At the DFT-r2SCAN level, scandium aluminum carbide (ScAl$_{2}$C$_{2}$) [P$\bar{3}$m1] shows a phonon-limited resistivity at 300 K along the best direction in r2SCAN of 13.35 μΩ cm, a ratio of the highest to the lowest resistivity by direction in r2SCAN of 17.64, a phonon-limited resistivity at 77 K by Ziman's formula in r2SCAN of 1.64 μΩ cm, a rise of the phonon-limited resistivity with temperature at 300 K of 0.431 % per K, a Drude lifetime of the electrons at 300 K in r2SCAN of 11.0 fs and a plasma energy in r2SCAN of 4.79 eV.

At the DFT-r2SCAN level, Al4Sb2O9 [Pbam] shows a calculated band gap of 3.40 eV.